Q: What does rev-vdW-DF2 give for H2O adsorbed on the Mo (111) facet (remark: this method missed its lab check on binding energies)?
A: The harmonic ΔG_ads at 200 °C, 10 Pa is 0.29 eV, the harmonic ΔG_ads at 300 °C, 10 Pa is 0.50 eV and the harmonic ΔG_ads at 400 °C, 10 Pa is 0.71 eV.